Calculated properties

Formula; Space group; Method; Formation energy from the elements [eV per atom]
ordered LiAlSi₀.₂₅Ge₀.₇₅; #215; PET-OMAD-S (machine-learned potential); -0.3
IrCuAl₃; #107; HSE06 hybrid DFT; -0.5
Ta₂ZrC₃; #129; BLYP; -0.8
BaLaNb2O6; P4/mmm; HSE06 hybrid DFT; -2.8
SrRuTeO6; P312; r2SCAN meta-GGA; -1.7
YZrZnCd; I4/mmm; N12; -0.2
BeCdHgS₃; #8; r2SCAN meta-GGA; -0.7
In₂GaAl₃Sb₆; #21; PET-MAD-S 1.6 (machine-learned potential); -0.2
Ta₂Nb₂Mo₃Pt; #47; MACE-MPA-0 (machine-learned potential); -0.2
K₂AcLuSe₄; #10; r2SCAN meta-GGA; -2.0
LaNiSb; #216; PET-OMat-S (machine-learned potential); -0.9
CsInBr3; Imm2; PET-OMat-S+D3(BJ) (machine-learned potential); -1.5